Simulation summary

* HfTi4W5 (space group P4/mmm): SevenNet-0 (machine-learned potential) shear modulus (Hill average) 39.37 GPa, Young's modulus (Hill average) 111.0 GPa, elastic constant C11 265.4 GPa, elastic constant C12 171.3 GPa, elastic constant C13 187.4 GPa, elastic constant C33 227.4 GPa